DFT results

Compound & Space group & Case & Functional & Remark & Result \\
\hline
Ir3 Ni1 & Pm-3m & - & PBEsol & - & B_0 339 GPa \\
Ca2 Sb1 & I4/mmm & (100)-oriented surface, 7.1 Å film & PET-OMat-S (machine-learned potential) & - & γ_surf 0.6 J m-2 \\
Ag4 Li3 Zn1 & Im-3m & - & LDA & doubtful: it includes the strain energy of another functional's geometry & energy of mixing ΔE_mix (reference states: AgZn and AgLi, both in space group Pm-3m) -35.04 meV atom⁻¹ \\
Pt3 V1 & Pm-3m & (111)-oriented surface, 8.9 Å film & PBEsol & - & net spin moment 0.2 μB per atom \\
Co1 Ni1 Si4 & P4/mmm & neutral V(Ni), 24-atom cell & PBE & - & average outward breathing displacement of the defect's nearest neighbours -0.051 Å; largest displacement of a host atom 0.194 Å \\
Al2 Ga4 N3 P3 & C222 & - & r2SCAN & - & average distance from P to its 4 nearest neighbors 2.319 Å \\
Al1 Ga1 In2 O6 & R3 & neutral In(Al), 40-atom cell, from the pure elements & PBE+D3 & doubtful: it includes the strain energy of another functional's geometry & ΔE_f 4.5 eV \\
Ga1 S8 W4 & F-43m & (001)-oriented surface, 14.7 Å film & PBE & - & γ_surf 0.4 J m-2 \\
SnGeBi4Te8 & P-1 & sheet, 1 layer & rVV10 & - & mean distance to the closest neighbouring atom 3.098 Å; thickness between the outermost atoms 11.36 Å; cell parameter a 4.441 Å; b lattice parameter 7.705 Å \\
fluorite-type Al2Cu & Fm-3m & neutral Al(Cu), 24-atom cell, Al-rich & SCAN & doubtful: it includes the strain energy of another functional's geometry & ΔE_f 0.7 eV \\
half-Heusler ZrCoSb & - & (110)-oriented surface, 8.6 Å film & r2SCAN & - & EA 3.9 eV \\
Ge3 P8 Sn3 & P-6 & - & MACE-MPA-0 (machine-learned potential) & - & heat of formation 0.1 eV per atom \\